Calculated properties

When MnSi2 (phase not stated) is measured, the density is 5.24 g/cm³ (286 K). At the r2SCAN level, MnSi$_{2}$ (P4/mmm) shows a lattice parameter a of 2.740 Å, a lattice parameter c of 5.115 Å, a mass per unit volume of 4.805 g cm⁻³ and a mean distance to the closest neighbouring atom of 2.363 Å.
At the HSE06 level, Cs$_{2}$KOCl (P4/mmm) shows a theoretical band gap of 1.63 eV.